formula, space group, system, theory, remark, result
InAlS3, R3c, -, DFT (PBEsol), -, volume per atom 19.2 Å³ per atom
PbGe9, I-4m2, -, MACE-MPA-0 (machine-learned potential), -, elastic stiffness coefficient c44 34.47 GPa; isotropic Poisson ratio (VRH) 0.291; longitudinal wave velocity of the polycrystalline aggregate 4.184 km/s; transverse elastic wave velocity in the polycrystal 2.271 km/s; Debye temperature from elastic constants 258.1 K
BaSrRhH5, Imm2, "+2.4% strain along [100], no Poisson relaxation", DD-PBE0, -, calculated VBM–CBM gap 0.93 eV
Mn2IrRh2PtAl2, P-4m2, P-4m2 order with 33% unlike pairs, DFT (r2SCAN), -, "average DOS within approximately ±0.4 eV of the Fermi level 0.224 states/eV per atom; near-E_F spin polarization 51.77 %; highest spin magnetic moment among all atomic sites 3.919 Bohr magnetons; E − E(P-4m2 order, 100% unlike pairs) 16.46 meV/atom"
Nb2PtPd3, Pmm2, +1.5% biaxial strain in the (100) plane, DFT (PBEsol), -, volume per atom 15.6 Å³ per atom
V2Pt3S4Se6, P3m1, "+1.5% biaxial strain in the (0001) plane, other dimensions held", HSE06+D3(BJ), -, magnetic moment 0.14 Bohr magnetons per atom
HfZrAg, P4/nmm, -, PET-MAD-S 1.6 (machine-learned potential), -, lowest zone-centre optic mode frequency (negative when imaginary) 71.63 1/cm
Ti3MoC3N, R3m, "-2.25% biaxial strain in the (10-10) plane, other dimensions held", hybrid DFT (HSE06), -, average DOS within approximately ±0.2 eV of the Fermi level 0.275 states/eV per atom
CdIrLi2, I4/mmm, -, DFT (PBEsol), -, formation energy per atom -0.03 eV per atom
CoCu3, Pm-3m, uudd state, hybrid DFT (HSE06), doubtful, ΔE with respect to the parallel-spin start -12.46 meV per Co atom
CoAuPd4Sn6, P-3m1, -, MACE-MPA-0 (machine-learned potential), -, volume per atom 20.6 Å³ per atom
C14H8N2, P21, -, rVV10, doubtful: this method may have relaxed the cell to another structure than the given one; without LO-TO splitting, highest optical phonon frequency at Γ 3151 1/cm